Q: What does r2SCAN meta-GGA give for VWSe2S2 in P-6m2?
A: The formation energy per atom is -0.86 eV atom⁻¹.

Q: What does r2SCAN meta-GGA give for LiMnHfSe4 in Imma?
A: The bulk modulus K is 47 GPa.